{"compound": "Zr₃SiO", "space_group": "Cmcm", "system": "(130) face", "method": "DFT (PBEsol)", "surface energy σ [J/m^2]": 1.64}
{"compound": "Al₄NiSc₂Si₂", "space_group": "I4/mmm", "method": "r2SCAN+rVV10", "bulk modulus B_0 [GPa]": 111}
{"compound": "WTmC₂", "space_group": "Pnma", "system": "(001) face", "method": "DFT (r2SCAN)", "surface energy σ [J/m^2]": 2.14}
{"compound": "Co₅Mg₂B₄", "space_group": "Fmmm", "method": "DFT (r2SCAN)", "bulk modulus B_0 [GPa]": 183}